With r²SCAN, we obtain for Zn₉La₂Ca (R3̄m) an electric field gradient Vzz at Ca of 1.20 ×10²¹ V/m², an EFG asymmetry parameter η at the Ca site of 0.00, an unsigned quadrupole coupling constant (QCC) of Ca of 1.18 MHz, a frequency of the uppermost Ca NQR line of 0.253 MHz, an electric field gradient Vzz at La of -7.28 ×10²¹ V/m² and an EFG asymmetry parameter η at the La site of 0.00. With r²SCAN, we obtain for Pd₆MnMg₂ (P4₂/mnm) an electric field gradient Vzz at Mg of -0.28 ×10²¹ V/m², an EFG asymmetry parameter η at the Mg site of 0.72, an unsigned quadrupole coupling constant (QCC) of Mg of 1.36 MHz, a frequency of the uppermost Mg NQR line of 0.376 MHz, an electric field gradient Vzz at Mn of 1.44 ×10²¹ V/m² and an EFG asymmetry parameter η at the Mn site of 0.73. Calculations on C14H15N3S (P-1) with r²SCAN+rVV10 yield an electric field gradient Vzz at S of 21.4 ×10²¹ V/m², an EFG asymmetry parameter η at the S site of 0.58, an unsigned quadrupole coupling constant (QCC) of S of 36.0 MHz and a frequency of the uppermost S NQR line of 19.0 MHz. Calculations on Mg2Zn (Pnma) with r²SCAN yield an electric field gradient Vzz at Zn of 2.74 ×10²¹ V/m², an EFG asymmetry parameter η at the Zn site of 0.57, an unsigned quadrupole coupling constant (QCC) of Zn of 8.08 MHz and a frequency of the uppermost Zn NQR line of 2.30 MHz. With r²SCAN+rVV10, we obtain for PaOAt₃ (C2/m) an electric field gradient Vzz at O of 0.43 ×10²¹ V/m², an EFG asymmetry parameter η at the O site of 0.54, an unsigned quadrupole coupling constant (QCC) of O of 0.267 MHz and a frequency of the uppermost O NQR line of 0.076 MHz. Calculations on AgSr₃Si₂ (Pnma) with r²SCAN yield an electric field gradient Vzz at Ag of 18.8 ×10²¹ V/m² and an EFG asymmetry parameter η at the Ag site of 0.00. With r²SCAN+rVV10, we obtain for Cl₃AsF₆ (P2₁/c) an electric field gradient Vzz at As of -0.63 ×10²¹ V/m², an EFG asymmetry parameter η at the As site of 0.82, an unsigned quadrupole coupling constant (QCC) of As of 4.74 MHz and a frequency of the uppermost As NQR line of 2.62 MHz. With r²SCAN+U, we obtain for MoCaKF₆ (P3̄1c) an electric field gradient Vzz at F of 6.94 ×10²¹ V/m² and an EFG asymmetry parameter η at the F site of 0.27.